| Formula | Space group | System | Functional | Result |
|---|---|---|---|---|
| rock-salt TiN | Fm-3m | +3% shear strain between [001] and [110] | GFN1-xTB (tight binding) | strain-induced change in total energy 2.674 meV per atom; stress in shear 3.085 GPa |
| SiGe | I-4m2 | - | DFT-PBE | volume per atom 17.4 A^3/atom |